{"compound": "oxygen on Al(111) at -4.8% strain", "method": "HSE06 (VASP, free layers: 2, k points: 12, layers: 4)", "energy of adsorption of additional oxygen from 1/2 up to 1 monolayer coverage [eV]": -4.52}